Compound & System & Functional & Remark & Result \\
\hline
CHC adsorbed on Al-terminated D023-ZrAl$_{3}$(110) & - & rev-vdW-DF2 & - & minimum bond length from adsorbed-species carbon to surface aluminum 2.01 angstrom; minimum bond length from adsorbed-species carbon to surface zirconium 2.18 angstrom; C–C bond length in the adsorbate 1.46 angstrom; intra-adsorbate C–H bond length 1.10 angstrom \\
CHNH$_{2}$ on η2-CuAl(001) with mixed Al/Cu termination (cell axes ordered b < c < a) & - & rev-vdW-DF2 & - & minimum bond length from adsorbed-species carbon to surface aluminum 2.04 angstrom; minimum bond length from adsorbed-species nitrogen to surface aluminum 2.07 angstrom; intra-adsorbate C–H bond length 1.11 angstrom; intra-adsorbate C–N bond length 1.53 angstrom; intra-adsorbate N–H bond length 1.03 angstrom \\
CO adsorbate on the NiAl(110) slab with mixed Al–Ni termination and a pre-existing Al adlayer of 12.8 atoms/nm² & 0.94 nm² cell & rev-vdW-DF2 & the surface itself rearranges & minimum bond length from adsorbed-species carbon to surface aluminum 2.03 angstrom; minimum bond length from adsorbed-species oxygen to surface aluminum 1.80 angstrom; intra-adsorbate C–O bond length 1.40 angstrom \\
CHC adsorbate on the RhAl(110) slab with mixed Al–Rh termination and a pre-existing Al adlayer of 15.8 atoms/nm² & 1.01 nm² cell & rev-vdW-DF2 & the surface itself rearranges; an adsorbed state may be short-lived & minimum bond length from adsorbed-species carbon to surface aluminum 1.95 angstrom; C–C bond length in the adsorbate 1.41 angstrom; intra-adsorbate C–H bond length 1.10 angstrom \\
CH$_{2}$CH adsorbate on Ni$_{2}$Al$_{3}$(10$\bar{1}$1), Al-terminated & - & rev-vdW-DF2 & - & minimum bond length from adsorbed-species carbon to surface aluminum 1.99 angstrom; d$_{max}$(C-H) within the adsorbate 1.13 angstrom; C–C bond length in the adsorbate 1.52 angstrom \\
Al(CH3CH(CH2)CH3)3 adsorbed on Al-terminated RuAl(100) precovered with 6.2 CO per nm² & 1.61 nm² cell & rev-vdW-DF2 & the layer rearranges into a higher form than its reference, and a lower one may exist; an adsorbed state may be short-lived & minimum bond length from adsorbed-species carbon to surface aluminum 2.45 angstrom; minimum bond length from adsorbed-species hydrogen to surface aluminum 2.00 angstrom; d$_{max}$(Al-C) within the adsorbate 2.09 angstrom; largest C-C bond length inside the adsorbate 1.54 angstrom \\